Task: estimate the r²SCAN result for Sr2PdSi3 [P6/mmm].
Answer: incompressibility 69 GPa

Task: estimate the r²SCAN result for Hf2MnSi2 [C2/m, monoclinic].
Answer: incompressibility 140 GPa

Q: What does r²SCAN give for orthorhombic silver sulfate [Fddd, orthorhombic]?
A: The incompressibility is 69 GPa.

Q: What does r²SCAN give for Sr2PdAl7 [P-4m2]?
A: The incompressibility is 64 GPa.